DFT results

Formula; Symmetry; System; Method; Remark; Formation energy [eV]
VTaC2; R-3m; neutral Va_V center, relative to the pure elements, supercell of 28 atoms; r2SCAN+rVV10; doubtful: it includes the strain energy of another functional's geometry; 4.56
tetragonal SrTiO3; I4/mcm; neutral O vacancy (4-fold site), 40-atom cell, from the pure elements; DFT (r2SCAN); -; 5.74
HfTiC2; R-3m; neutral Va_C center, relative to the pure elements, supercell of 28 atoms; DFT (PBE); -; 0.92
HfGe2N4; R3m; neutral Ge-on-Hf antisite (6-fold site), 28-atom cell, from the pure elements; DFT (PBE); doubtful: it includes the strain energy of another functional's geometry; 3.10
HfZr2N3; Cm; neutral Va_N center (site 1 of 6), relative to the pure elements, supercell of 36 atoms; DFT (r2SCAN); -; 3.69
Hf2Sn2S7Se; Cm; neutral S vacancy (site 4 of 5), 24-atom cell, from the pure elements; LAK; doubtful: it includes the strain energy of another functional's geometry; 2.10
NaLaOSe; R3m; neutral Cu_i center, relative to the pure elements, supercell of 28 atoms; DFT (PBEsol); doubtful: it includes the strain energy of another functional's geometry; 2.12
W2Ta3; Fmmm; neutral O interstitial, 35-atom cell, Ta-rich; DFT (r2SCAN); -; -3.56
MnAs2O6; P-31m; neutral Va_As center, relative to the pure elements, supercell of 27 atoms; DFT (PBE); doubtful; 4.81
Al3InN4; P-43m; neutral N_i center, relative to the pure elements, supercell of 32 atoms; revPBE+D3(BJ); doubtful: it includes the strain energy of another functional's geometry; 3.45
In2Ga2AlAs5; R3m; neutral As_Ga center (site 2 of 2), relative to the pure elements, supercell of 40 atoms; MACE-MPA-0 (machine-learned potential); -; 1.59
Ga4TeSeS2; R3m; neutral Va_Se center, relative to the pure elements, supercell of 32 atoms; PET-OMat-S (machine-learned potential); doubtful: it includes the strain energy of another functional's geometry; 2.54
HfTeS2; P2_1/m; neutral Va_Hf center, relative to the pure elements, supercell of 32 atoms; PET-OMat-S (machine-learned potential); doubtful: it includes the strain energy of another functional's geometry; 5.68
2H-MoS2; P63/mmc; neutral Mo vacancy, 24-atom cell, S-rich; PBE+D3(BJ); -; 3.91
Ga2NAs; P-4m2; neutral Va_N center, relative to the pure elements, supercell of 32 atoms; PBE+D3; doubtful: it includes the strain energy of another functional's geometry; 1.12
ScCu2N2I; P-6m2; neutral Va_Sc center, relative to the pure elements, supercell of 24 atoms; DFT (r2SCAN); doubtful: a reported test of magnetic order or of stability may not show what is said of it; 4.30
gray tin (Sn); -; neutral Cu_i center, relative to the pure elements, supercell of 32 atoms; DFT (PBE); doubtful; 1.16
Ba3Hf2SnO9; P-3m1; neutral Ba vacancy (site 2 of 2), 30-atom cell, from the pure elements; DFT (PBE); -; 8.60
Hf2Ti2P3; R3; neutral Va_Hf center (next to 6 P and 3 Ti), relative to the pure elements, supercell of 28 atoms; PET-OMat-S (machine-learned potential); -; 1.90
WMo3Se8; P-6m2; neutral Se vacancy (site 4 of 4), 48-atom cell, from the pure elements; r2SCAN+D3(BJ); -; 3.27
MgZnO2; P3m1; neutral Va_Zn center, +1.5% biaxial (0001) strain, 36-atom supercell, elemental reference states; DFT (LDA); -; 6.09
GeSi7; Pm; neutral Va_Ge center, 32-site supercell, μ_Ge at the Ge-rich limit; DFT (LDA); doubtful: it includes the strain energy of another functional's geometry; 3.69
2H-GaCuO2; P63/mmc; neutral H interstitial, 32-atom cell, from the pure elements; DFT (r2SCAN); -; 0.84
InGaAl4Sb6; P3m1; neutral In_Sb center (site 1 of 6), relative to the pure elements, supercell of 36 atoms; DFT (PBE); doubtful; 1.93
SnSiGe2; P-4m2; neutral Va_Si center, relative to the pure elements, supercell of 32 atoms; DFT (PBEsol); -; 2.11
SiAl7; P4/mmm; neutral Al_Si center, 32-site supercell, μ_Si at the Si-rich limit; DFT (PBE); doubtful: it includes the strain energy of another functional's geometry; -0.44
GaAlNAs; R3m; neutral As_N center, relative to the pure elements, supercell of 28 atoms; DFT (PBEsol); -; -0.02
Ti2TaNbSi8; Cm; neutral Si vacancy (site 5 of 6), 24-atom cell, from the pure elements; PET-MAD-S 1.6 (machine-learned potential); -; 0.11
full-Heusler NbFe2Al; Fm-3m; neutral Nb_Al center, relative to the pure elements, supercell of 32 atoms; DFT (PBE); -; 1.89
CdSnF6; R-3; neutral Sn_Cd center, relative to the pure elements, supercell of 32 atoms; SevenNet-0 (machine-learned potential); -; -0.23
Ga4AlAs5; Cm; neutral As_i center, relative to the pure elements, supercell of 30 atoms; PBE+D3; doubtful: it includes the strain energy of another functional's geometry; 2.94
Hf6ZrInN8; I4/mmm; neutral Va_N center (next to 6 Hf), relative to the pure elements, supercell of 32 atoms; DFT (PBEsol); -; 3.59